Calculated properties

Within DFT-r2SCAN, antipolar orthorhombic (Pbca) ZrO2 doped with 3.12 cat.% Ba, charge-compensated by oxygen vacancies on 1.56% of the O sites (clamped to the polar phase's (111) plane at -2% biaxial strain, in its own lowest orientation, one quasi-random Zr31BaO63 cell) (remark: not checked against measurements) is found to have a relative energy with respect to the ferroelectric Pca2_1 film of -23.5 meV per formula unit.

Within PBE0-D3(BJ)/SMD//B3LYP-D4, the aqueous cleavage of the Hf-O bond of Hf(OH)3-OZr(OH)3 (a cluster model of doped or mixed HfO2) by HF2⁻ (3 further explicit waters, etchant at 1 mol/L, a path on which the metal first binds the new group) (remark: this method missed its lab check; the change with temperature is unreliable; the metal has fewer neighbors than in many solids, so may react far more easily than its film; the metal may hold too few waters; ωB97M-V's barriers on metals are below measured ones; forms with a further bridge, which can be much lower, were left out) is found to have a log10 k (Eyring, per bond, k in s⁻¹, 80 °C, 1 M etchant) of 4.8.

pyridine adsorbed on β-Si3N4(0001) with 6.0 OH and 6.0 NH per nm² (coverage 0.67 per nm², intact) was studied in CCSD(T)-corrected RPA+rSE//r²SCAN+rVV10 (remark: not checked against measurements; the surface is metastable, as it has a lower form), where its adsorption energy E_ads (negative = exothermic) equals -0.70 eV.

gaseous GeH3F (name: fluorogermane) was studied in ωB97M-V//ωB97X-D3(BJ), where its hydrogen 1s content of the orbital vacated by vertical electron removal equals 48 %, its fluorine 2p content of the orbital vacated by vertical electron removal equals 28 %, its germanium 4p content of the orbital vacated by vertical electron removal equals 20 % and its RMS radius of the vertically ionized orbital equals 1.6 Å.

Within r²SCAN+rVV10, wurtzite Al0.75Sc0.25N containing 16.7 at.% yttrium relative to total cations ((0001) film at +3% biaxial strain, one quasi-random Al28Sc12Y8N48 cell) is found to have a Bader charge of Al (average) of 2.48 e, a Bader charge of Y (average) of 1.98 e, a Bader charge of Sc (average) of 1.90 e and a Bader charge of N (average) of -2.25 e.

Within RPBE//rev-vdW-DF2, the reaction RuF5* + AlH2* → RuF4* + AlH2F* on Ru(0001) (remark: further bonds break past the saddle) is found to have an energy barrier measured from the isolated adsorbed reactants of 0.25 eV.

Within HSE06-D3//r²SCAN+rVV10, SOCl2 on the Si(100)-(2×1):H surface, one H on every dimer atom (coverage 0.85 per nm², reacted: split into SOCl (on Si) and Cl (on Si), 1 S-Cl bond opened) (remark: not checked against measurements; other products may be lower) is found to have an adsorption energy with surface reaction, referenced to the gas-phase molecule (exothermic negative) of -2.08 eV.

wurtzite AlN with Gd on 16.7% of the cation sites ((0001) film at +1% biaxial strain, one quasi-random Al40Gd8N48 cell, uniform polarization reversal through the layered hexagonal structure) was studied in DFT-r2SCAN, where its half the switched polarization along c equals 116.2 μC/cm².

Within DFT-r2SCAN, an O atom (bonded to 2 Ga; to 3 Ga without the defect; 2.38 Å from the defect) at an O vacancy (charge 0; the missing O was bonded to 1 In and 2 Ga; nearest metals In at 1.6 Å, Ga at 1.6 Å, Ga at 2.5 Å, Ga at 3.3 Å and Ga at 3.6 Å) in amorphous InGaZnO4 of low density (4.75 g/cm³) (remark: such values missed their lab check; a learned potential made the glass; includes a lasting rearrangement of the glass) is found to have a ¹⁷O C_Q of 4.79 MHz and an asymmetry parameter η of the electric field gradient tensor of 0.64.

Ta((CH3)3CN)(N(CH3)2)(NH2) adsorbed on N-terminated ε-TaN(10-11) was studied in optB88-vdW//rev-vdW-DF2 (remark: the same calculation in rev-vdW-DF2 missed its lab check), where its reaction energy to form it from solid tantalum and gaseous CH4, NH3 and H2 equals -0.55 eV.

Within DFT (LDA), Hf0.5Zr0.5O2 in the tetragonal P42/nmc phase with 6.25% silicon substitution on the cation sublattice (clamped to the polar phase's (111) plane at -2% biaxial strain, in its own lowest orientation, one quasi-random Hf15Zr15Si2O64 cell) (remark: the same calculation in r2SCAN+rVV10 missed its lab check; the tetragonal cell is distorted, and is tetragonal only on average) is found to have an εr^S (static, mean) of 29.2, an out-of-plane static permittivity at fixed strain, fourfold axis about 55° from the film normal of 32.6, a lowest principal static κ at fixed strain of 19.2, an intermediate principal static dielectric constant at constant strain of 30.4 and a largest principal static relative permittivity ε^S of 37.9.

wurtzite AlN with B on 8.33% of the cation sites and Lu on 8.33% of the cation sites (stress-free, one quasi-random Al40B4Lu4N48 cell) was studied in DFT (LDA) (remark: not checked against measurements), where its lattice parameter a equals 3.101 Å and its c-axis lattice parameter equals 4.913 Å.